Calculated properties

DFT (r2SCAN) gives SnCoHf (P-62m, no. 189) a mean Bader effective charge QB of Hf of 1.49 e, a mean Bader effective charge QB of Co of -1.09 e and a mean Bader effective charge QB of Sn of -0.39 e. DFT (r2SCAN) predicts that MnNiS₄ (Imma, no. 74) has a mean Bader effective charge QB of Ni of 0.76 e, a mean Bader effective charge QB of Mn of 1.33 e and a mean Bader effective charge QB of S of -0.52 e. r2SCAN+U gives CrAg₃F₆ (R-3c, no. 167) a mean Bader effective charge QB of Ag of 0.81 e, a mean Bader effective charge QB of Cr of 2.03 e and a mean Bader effective charge QB of F of -0.74 e. DFT (r2SCAN) gives Hf₆C₄As (Cmcm, no. 63) a mean Bader effective charge QB of Hf of 1.75 e, a mean Bader effective charge QB of C of -2.18 e and a mean Bader effective charge QB of As of -1.76 e.